Compound	Space group	Case	Theory	Remark	Result
YMnCrSi2	I-4m2	neutral C interstitial, 25-atom cell	TM	-	density of states within about 0.4 eV of the Fermi level 0.579 states/eV per atom; spin polarisation near the Fermi level 4.40 %; net spin moment of the cell 5.199 μB; largest spin moment on one atom 2.922 μB
Ni4MnFe3	I4/mmm	-	HSE06	-	density of states within about 0.4 eV of the Fermi level 0.395 states/eV per atom; spin polarisation near the Fermi level -49.66 %; largest spin moment on one atom 3.749 μB
Zr3MoRh2	P4/mmm	neutral molybdenum-site vacancy (VMo), 24-atom simulation cell, with respect to the elemental phases	PET-OMat-S (machine-learned potential)	-	defect formation energy 1.2 eV
Fe2PdAl2B2	Cmmm	-	HSE06	doubtful: it includes the strain energy of another functional's geometry	energy of formation -0.4 eV/atom
scheelite-type BaWO4	I41/a	Ti substituting for W, 1 in 8	OFR2	doubtful: it includes the strain energy of another functional's geometry	substitution energy 2.7 eV
CrFeIr2	Pmm2	manganese at the chromium position (MnCr), on 1 of 8 sublattice sites	r2SCAN	doubtful	lattice constant a 2.784 Å; lattice constant b 4.270 Å; lattice constant c 4.520 Å; mean distance from the doped site to its 12 nearest neighbours 2.680 Å; change in volume per atom 7.784 %
Pd4PtNiGe3	P1	neutral Ge vacancy (site 1 of 3), 27-atom cell	PBEsol	-	density of states within about 0.4 eV of the Fermi level 0.417 states/eV per atom
La3Bi2Se(10-10) slab	P-3m1	film thickness 3.9 Å	PBEsol	-	density of states within about 0.2 eV of the Fermi level 0.816 states/eV per atom